Task: estimate the rev-vdW-DF2 result for I atom transfer from adsorbed MoI3 to the Si-terminated Mo3Si(110) surface, leaving MoI2*.
Answer: r(Mo···I) of the scissile bond in the transition structure 4.18 Å, modulus of the imaginary harmonic frequency of the transition structure on a rigid slab 21 cm-1, net Bader charge on the adsorbate in the activated complex -0.66 e and ΔZPE‡ (forward) 0.00 eV

Q: What does rev-vdW-DF2 give for the reaction Mo(NH)I2* → Mo(NH)I* + I* on Mo/N-terminated β-Mo2N(001) (remark: the program warned about an electronic state)?
A: The r(Mo···I) of the scissile bond in the transition structure is 3.07 Å, the modulus of the imaginary harmonic frequency of the transition structure on a rigid slab is 14 cm-1, the net Bader charge on the adsorbate in the activated complex is -0.97 e and the ΔZPE‡ (forward) is -0.01 eV.

Q: What does rev-vdW-DF2 give for the reaction MoI4* → MoI3* + I* on Mo/Si-terminated tetragonal MoSi2(110) (remark: the saddle has no imaginary mode on a rigid slab)?
A: The r(Mo···I) of the scissile bond in the transition structure is 4.63 Å, the net Bader charge on the adsorbate in the activated complex is -1.03 e and the ΔZPE‡ (forward) is -0.01 eV.

Task: estimate the rev-vdW-DF2 result for the surface step MoO2I2* + Al* → MoO2I* + AlI* on an Mo(321) slab carrying 5.4 preadsorbed Al atoms per nm² (surface cell area 1.11 nm²).
Answer: r(Mo···I) of the scissile bond in the transition structure 3.49 Å, I–Al distance in the transition state, forming bond 2.96 Å, modulus of the imaginary harmonic frequency of the transition structure on a rigid slab 38 cm-1, net Bader charge on the adsorbate in the activated complex -2.60 e and ΔZPE‡ (forward) -0.01 eV